First-principles data

compound  space group  case  functional  remark  result
TaTi<sub>4</sub>Ge<sub>3</sub>  C2/c, #15  aluminum atom occupying a germanium lattice site (next to 2 Ge and 8 Ti), 1 of 12 replaced  DFT (r2SCAN)  -  density of states within about 0.4 eV of the Fermi energy 0.764 states/eV per atom
In<sub>4</sub>Ag<sub>2</sub>PdLa (10-10)  R-3m, #166  d<sub>slab</sub> = 4.0 Å  hybrid DFT (HSE06)  doubtful: it includes the strain energy of another functional's geometry  surface energy σ 0.93 J m-2
Mg<sub>2</sub>SiO<sub>4</sub>  Cmc2<sub>1</sub>, #36  copper atom occupying a magnesium lattice site (4-fold site), 1 of 20 replaced  DFT (r2SCAN)  -  net μ<sub>spin</sub> per cell 1 Bohr magnetons; maximum site-projected spin moment 0.662 Bohr magnetons
AlAgSe<sub>2</sub>  P4<sub>2</sub>/m, #84  cadmium atom occupying an aluminum lattice site, 1 of 8 replaced  DFT-LDA  doubtful: it includes the strain energy of another functional's geometry  energy of substitution 2.22 eV
VCoSi  Pnma  (001) surface, 10.1 Å film  DFT (r2SCAN)  -  surface energy σ 3.25 J m-2
paramontroseite VO<sub>2</sub>  -  sodium atom occupying a vanadium lattice site, 1 of 8 replaced  hybrid DFT (HSE06)  -  density of states within about 0.4 eV of the Fermi energy 0.008 states/eV per atom; net μ<sub>spin</sub> per cell 4 Bohr magnetons; maximum site-projected spin moment 0.883 Bohr magnetons
Zr2TaWC4  P2/m  neutral Ta-on-W antisite, 32-atom cell  HISS  -  density of states within about 0.4 eV of the Fermi energy 0.227 states/eV per atom
1T-ZrTe<sub>2</sub>  -  potassium atom occupying a zirconium lattice site, 1 of 9 replaced  rVV10  -  density of states within about 0.4 eV of the Fermi energy 0.404 states/eV per atom
Co<sub>8</sub>MoW<sub>2</sub>Nb  P-4m2, #115  neutral vacant cobalt site (site 2 of 2), 24 atoms/cell  DFT (r2SCAN)  -  average outward breathing displacement of the defect's nearest neighbours -0.107 angstrom; largest displacement magnitude among host-lattice atoms 0.141 angstrom
Li<sub>2</sub>CN<sub>2</sub> (100)  I4/mmm, #139  d<sub>slab</sub> = 7.3 Å  DFT-LDA  -  electron affinity 1.61 eV
Ni2Ge  P63/mmc  Mg substituting for Ge, 1 in 12  DFT (PBEsol)  -  density of states within about 0.4 eV of the Fermi energy 0.572 states/eV per atom
Heusler AlCo<sub>2</sub>Ti  -  nickel atom occupying a cobalt lattice site, 1 of 16 replaced  DFT (r2SCAN)  doubtful: it includes the strain energy of another functional's geometry  energy of substitution -0.16 eV
GaZn<sub>4</sub>Au<sub>3</sub>La<sub>2</sub>  P-4m2, #115  -  r²SCAN+SOC  -  density of states within about 0.4 eV of the Fermi energy 0.571 states/eV per atom
KGaSb4  Pnma  Si substituting for Ga, 1 in 8  DFT (r2SCAN)  doubtful  energy of substitution 0.96 eV
Ca2Mg6Y  P6/mmm  (11-20) surface, 13.6 Å film  hybrid DFT (HSE06)  -  E<sub>vac</sub> − E<sub>F</sub> 3.61 eV
NiAgCu3  R3m  (11-20) surface, 7.8 Å film  r²SCAN+rVV10  -  E<sub>vac</sub> − E<sub>F</sub> 4.34 eV
Al<sub>2</sub>Ga<sub>4</sub>AsSb<sub>5</sub>  P1, #1  neutral vacant antimony site (site 5 of 5), 36-atom host supercell, chemical potentials taken from the elemental phases  TPSS  doubtful: it includes the strain energy of another functional's geometry  defect formation energy 2.57 eV
Pt<sub>2</sub>MgCa<sub>2</sub>  -  (100) film, thickness ≈ 9 Å, Sr substituted for the outermost Ca  DFT (PBEsol)  -  E<sub>vac</sub> − E<sub>F</sub> 2.94 eV
MnFe2Co  P-6m2  (11-20) surface, 6.1 Å film  vdW-DF-C09  doubtful  magnetic moment per atom 1.21 μ_B/atom
SrSn2Se3  -  (010) film, about 11 Å thick (on the ordered crystal's own axes)  DFT (PBEsol)  -  a-axis lattice constant 4.018 angstrom; b 7.404 angstrom; mean nearest-neighbour distance 2.838 angstrom; distance between the outermost atomic planes 9.519 angstrom
full-Heusler Co<sub>2</sub>MnGe  -  silver atom occupying a manganese lattice site, 1 of 8 replaced  DFT (r2SCAN)  doubtful: the cells may be in different spin or electronic states, so their differences needn't come from the stated change  density of states within about 0.4 eV of the Fermi energy 0.381 states/eV per atom; spin polarization near E<sub>F</sub> 29.04 %; net μ<sub>spin</sub> per cell 40 Bohr magnetons; maximum site-projected spin moment 3.350 Bohr magnetons
Al<sub>2</sub>TiSrBa<sub>2</sub>O<sub>9</sub>  P-3m1, #164  -  WC  doubtful: it includes the strain energy of another functional's geometry  alloy formation enthalpy from the P-3m1 parent compounds Sr<sub>3</sub>TiAl<sub>2</sub>O<sub>9</sub> and Ba<sub>3</sub>TiAl<sub>2</sub>O<sub>9</sub> 5.533 meV atom⁻¹
Fe<sub>2</sub>MnSi  Fm-3m, #225  lead atom occupying a manganese lattice site, 1 of 8 replaced  DFT (r2SCAN)  doubtful  energy of substitution 3.71 eV
ZrZnInAl  Pmmm  neutral In-on-Al antisite, 32-atom cell  DFT (r2SCAN)  -  density of states within about 0.4 eV of the Fermi energy 0.255 states/eV per atom
In<sub>3</sub>AsS<sub>2</sub>  Immm, #71  neutral vacant arsenic site, 30 atoms/cell  DFT (PBEsol)  -  density of states within about 0.4 eV of the Fermi energy 0.271 states/eV per atom
Mn<sub>7</sub>As<sub>2</sub>P<sub>2</sub>  Amm2, #38  -  DFT (PBEsol)  -  magnetic moment per atom 1.13 μ_B/atom
NbHfSeTe<sub>3</sub>  Pm, #6  neutral vacant niobium site, 24-atom host supercell, chemical potentials taken from the elemental phases  r²SCAN+D3(BJ)  -  defect formation energy 2.84 eV
Bi<sub>5</sub>SbTe<sub>9</sub>  Cm, #8  -  rev-vdW-DF2  -  formation enthalpy -0.21 eV atom⁻¹
TaW2  I4/mmm  Mo substituting for W, 1 in 18  MS1  doubtful: it includes the strain energy of another functional's geometry  energy of substitution -0.12 eV
AgPd<sub>5</sub>P  P4/mmm, #123  indium atom occupying a silver lattice site, 1 of 4 replaced  DFT (r2SCAN)  -  energy of substitution -1.98 eV
NbWS3Se  Pm  sheet, 2 layers  optB88-vdW  doubtful  E<sub>vac</sub> − E<sub>F</sub> 5.76 eV
AlIn<sub>3</sub>N<sub>4</sub>  Pm, #6  neutral vacant aluminum site (site 1 of 2), 32 atoms/cell  hybrid DFT (HSE06)  -  calculated max. energy gap near E<sub>F</sub> 1.029 eV; calculated gap between the highest occupied and lowest unoccupied levels 1.029 eV; net μ<sub>spin</sub> per cell 3 Bohr magnetons; maximum site-projected spin moment 0.746 Bohr magnetons